Task: estimate the DFT-r2SCAN result for a substitutional Ni impurity at the Ge site in ZrGeO4 (zirconium germanate) in I4_1/a, no. 88 (site fraction 1/4).
Answer: energy of substitution 4.8 eV

Task: estimate the DFT-r2SCAN result for Zn2SeTe in I-42d.
Answer: hole effective mass mh* harmonically averaged over directions 0.298 m_e

Task: estimate the DFT-r2SCAN result for a substitutional Al impurity at the Ga site in Sc5Ga2Te in Fmmm, no. 69 (site fraction 1/8).
Answer: density of states within about 0.4 eV of the Fermi energy 1.063 states/eV per atom

Task: estimate the r²SCAN+D3(BJ)-ATM result for the (11-20) K4BeP2 surface in R-3m, no. 166 (11.0 Å thin film).
Answer: E_surf 0.4 J m⁻²

Q: What does MVS give for a 2D sheet of ordered In0.75Ga0.25Te0.25Se0.75 in Pm, no. 6 (2-layer slab)?
A: The hole effective mass mh* harmonically averaged over directions is 5.008 m_e.

Task: estimate the HSE03 result for a substitutional Al impurity at the Zn site in Mg3Y3AgCuZn in P3, no. 143 (site fraction 1/6).
Answer: density of states within about 0.4 eV of the Fermi energy 0.718 states/eV per atom

Task: estimate the DFT-PBEsol result for Cl substituting for Te in Sc2AsTe in R-3m (1 in 7).
Answer: energy of substitution -0.2 eV

Q: What does DFT-r2SCAN give for the (100) ordered AlP0.5As0.5 surface in Pmn2_1, no. 31 (5.9 Å thin film)?
A: The E_surf is 0.9 J m⁻².

Task: estimate the DFT-HSE06 result for the (110) ordered Hf0.75Zr0.25C surface in P4/mmm, no. 123 (9.2 Å thin film) (remark: doubtful: it includes the strain energy of another functional's geometry).
Answer: E_surf 1.8 J m⁻²

Q: What does DFT-HSE06 give for the (0001) surface of Fe2Ni7 in P-31m (18.1 Å film)?
A: The calculated energy gap is 0.0 eV.

Task: estimate the HISS result for Ti8PbO9 in R3m, no. 160 (dopants far apart).
Answer: density of states within about 0.4 eV of the Fermi energy 0.188 states/eV per atom

Task: estimate the DFT-r2SCAN result for the (10-11) hcp aluminum surface (15.3 Å thin film).
Answer: density of states within about 0.2 eV of the Fermi energy 0.368 states/eV per atom

Task: estimate the optPBE-vdW result for Zn substituting for Pd in PdNi2Sn in P4/mmm (1 in 8) (remark: doubtful: the average over energy may be far from the value at the Fermi level itself, and can even change the other way).
Answer: density of states within about 0.4 eV of the Fermi energy 0.482 states/eV per atom

Q: What does DFT-r2SCAN give for Ti5Au2Al in I4/mmm?
A: The formation energy from the elements is -0.4 eV per atom.

Q: What does DFT-r2SCAN give for the (010) MnBiS2Cl surface in Pnma, no. 62 (5.7 Å thin film) (remark: not the ground state)?
A: The E_vac − E_CBM is 4.4 eV.

Q: What does DD-RSH-CAM give for Sc4In3N7 in Immm, no. 71?
A: The calculated largest energy gap near the Fermi level is 2.878 eV and the calculated HOMO-LUMO gap is 2.878 eV.